Formula & Symmetry & Case & Functional & Remark & E − E(most stable step site) [eV] \\
\hline
Ru & P63/mmc, no. 194 & atomic Br adsorbate on the (0001)-oriented surface, (01-19) vicinal, no reconstruction, terraces averaging 10.5 Å in width separated by alternating A- and B-type steps, coverage of one Br per 8.1 Å of step, Br adsorbed at the close-packed A-step with a square microfacet, binding to 2 Ru in the edge row and 2 Ru at the bottom of the step & PBEsol & not checked against measurements; on a coarse k-mesh; may be a saddle & 0.20 \\